First-principles data

formula	symmetry	system	theory	remark	result
monoclinic ZrO₂	-	iron interstitial, q = +3, 3 unpaired e⁻, directional avg., excl. free-carrier scattering	PBEsol (partly with r²SCAN force constants) + T-matrix and Boltzmann transport	the same calculation in r2SCAN missed its lab check on dopants that give free carriers; the defect's scattering is probably a little low; leaves out scattering by the defect's spin or reorientation; the host's anharmonic force constants fit less well than usual	defect concentration at which κ_latt(300 K) is 10% below its defect-free value 4.3e+19 cm⁻³; defect concentration at which κ_latt(300 K) is 50% below its defect-free value 6.9e+20 cm⁻³
zinc-blende BP	F-43m	interstitial Ta, charge +1, no free-carrier scattering	r²SCAN + T-matrix and Boltzmann transport	this method missed its lab check on dopants that give free carriers	defect concentration at which κ_latt(300 K) is 10% below its defect-free value 5e+17 cm⁻³; defect concentration at which κ_latt(300 K) is 50% below its defect-free value 9.2e+18 cm⁻³
cubic diamond (C)	-	lithium interstitial, neutral charge state with 1 unpaired electron	HSE06 (partly with r²SCAN force constants) + T-matrix and Boltzmann transport	the same calculation in r2SCAN missed its lab check; leaves out scattering by the defect's spin or reorientation; from a small supercell, whose images affect the defect strongly	defect concentration at which κ_latt(300 K) is 10% below its defect-free value 4.1e+18 cm⁻³; defect concentration at which κ_latt(300 K) is 50% below its defect-free value 6.5e+19 cm⁻³
ZnTe	F-43m	interstitial H, charge -1, no free-carrier scattering	HSE06 (partly with r²SCAN force constants) + T-matrix and Boltzmann transport	the same calculation in r2SCAN missed its lab check on dopants that give free carriers; the defect's scattering is probably a little low; rough, as an atom is too loosely held to be harmonic	defect concentration at which κ_latt(300 K) is 10% below its defect-free value 1.7e+18 cm⁻³; defect concentration at which κ_latt(300 K) is 50% below its defect-free value 4.7e+19 cm⁻³
4H-SiC	-	barium substitutional on carbon, 4H structure, defect on C_h with net charge +2 and 2 unpaired electrons, carrier scattering not included, mean over crystal directions	r²SCAN + T-matrix and Boltzmann transport	this method missed its lab check on dopants that give free carriers; the defect's scattering is probably a little low; leaves out scattering by the defect's spin or reorientation	defect concentration at which κ_latt(300 K) is 10% below its defect-free value 2.2e+18 cm⁻³; defect concentration at which κ_latt(300 K) is 50% below its defect-free value 3.4e+19 cm⁻³
alpha-Al₂O₃	#167	hafnium substitutional on aluminum, charge state -1, free-carrier scattering neglected, directionally averaged	r²SCAN + T-matrix and Boltzmann transport	this method missed its lab check on dopants that give free carriers; the defect's scattering is probably a little low; may not be converged in the phonon mesh	defect concentration at which κ_latt(300 K) is 10% below its defect-free value 9.6e+18 cm⁻³; defect concentration at which κ_latt(300 K) is 50% below its defect-free value 1.7e+20 cm⁻³
wurtzite GaN	P63mc	interstitial P, neutral, 1 unpaired electron, averaged over directions	PBEsol (partly with r²SCAN force constants) + T-matrix and Boltzmann transport	the same calculation in r2SCAN missed its lab check; leaves out scattering by the defect's spin or reorientation; from a small supercell, whose images affect the defect strongly	defect concentration at which κ_latt(300 K) is 10% below its defect-free value 4.3e+18 cm⁻³; defect concentration at which κ_latt(300 K) is 50% below its defect-free value 6.2e+19 cm⁻³
β-Ga₂O₃	-	niobium substitutional on gallium, Ga octahedral site, q=+1, 1 unpaired e⁻, no phonon scattering by free carriers, average over directions	r²SCAN + T-matrix and Boltzmann transport	this method missed its lab check on dopants that give free carriers; the defect's scattering is probably a little low; leaves out scattering by the defect's spin or reorientation	defect concentration at which κ_latt(300 K) is 10% below its defect-free value 1.1e+20 cm⁻³